Simulation summary

According to r²SCAN, pyrochlore Lu2Ti2O7 (Fd-3m) has a density of 7.41 g/cm³, an E_hull (compound itself excluded from the hull) of 19 meV/atom and a cohesive energy per atom of 7.04 eV/atom. When Lu2Ti2O7 (Fd-3m) is measured, the density is 7290 kg/m³.
At the r2SCAN+rVV10 level, hexagonal YSF shows a density of 3.96 g/cm³, an E_hull (compound itself excluded from the hull) of 66 meV/atom and a cohesive energy per atom of 6.09 eV/atom. Experiment gives YSF (P63/mmc) a density of 3.97 g/cm³ (hexagonal β, X-ray density).
At the r2SCAN+U level, VMn2O5 (Pnma) shows a density of 4.06 g/cm³.
According to r²SCAN, Al2InP3 (Cc) has a density of 3.28 g/cm³, an E_hull (compound itself excluded from the hull) of 3 meV/atom and a cohesive energy per atom of 3.91 eV/atom.
At the r2SCAN+U level, NiMg30YO32 (P4/mmm) shows a density of 3.78 g/cm³ and an E_hull (compound itself excluded from the hull) of 61 meV/atom.
At the r2SCAN+rVV10 level, zincblende GaN shows a density of 6.15 g/cm³, an E_hull (compound itself excluded from the hull) of 7 meV/atom and a cohesive energy per atom of 4.62 eV/atom. Experiment gives GaN (F-43m) a density of 6.095 g/cm³ (zincblende). Experiment gives GaN (P63mc) a cohesive energy of 4.48 eV per atom (printed per chemical bond, four bonds per atom pair).
At the r2SCAN+rVV10 level, AgCdAlTe3 (C2221) shows a density of 5.52 g/cm³, an E_hull (compound itself excluded from the hull) of 4 meV/atom and a cohesive energy per atom of 3.06 eV/atom.
At the r²SCAN level, Ir2ZrHf (Cmcm) shows a density of 15.05 g/cm³, an E_hull (compound itself excluded from the hull) of -12 meV/atom, a cohesive energy per atom of 7.61 eV/atom and a density of states at the Fermi level of 0.32 per eV per atom.
At the r²SCAN level, Zn2AsN3 (Cmc2_1) shows a density of 5.97 g/cm³, an E_hull (compound itself excluded from the hull) of 3 meV/atom and a cohesive energy per atom of 3.46 eV/atom.
At the r²SCAN level, Cu2CdGeTeS3 (Cm) shows a density of 5.11 g/cm³, an E_hull (compound itself excluded from the hull) of 41 meV/atom and a cohesive energy per atom of 3.39 eV/atom.
According to r²SCAN, NbHf2C3 (P-3m1) has a density of 11.17 g/cm³, an E_hull (compound itself excluded from the hull) of 0 meV/atom, a cohesive energy per atom of 7.98 eV/atom and a density of states at the Fermi level of 0.25 per eV per atom.
According to r2SCAN+rVV10, SnHgCuAgTe4 (I-4) has a density of 6.61 g/cm³, an E_hull (compound itself excluded from the hull) of 10 meV/atom and a cohesive energy per atom of 2.85 eV/atom.
According to r²SCAN, ScY2Te4 (C2/m) has a density of 5.39 g/cm³, an E_hull (compound itself excluded from the hull) of 22 meV/atom, a cohesive energy per atom of 4.64 eV/atom and a density of states at the Fermi level of 0.19 per eV per atom.
According to r2SCAN+U+rVV10, Mn2CdCl6 (P-31m) has a density of 3.42 g/cm³ and an E_hull (compound itself excluded from the hull) of 4 meV/atom.
At the r2SCAN+rVV10 level, CdMgTeS (R3m) shows a density of 4.33 g/cm³, an E_hull (compound itself excluded from the hull) of 153 meV/atom and a cohesive energy per atom of 3.14 eV/atom.
According to r²SCAN, BaPd5Sn3 (Cmcm) has a density of 8.73 g/cm³, an E_hull (compound itself excluded from the hull) of 1 meV/atom, a cohesive energy per atom of 4.23 eV/atom and a density of states at the Fermi level of 0.40 per eV per atom.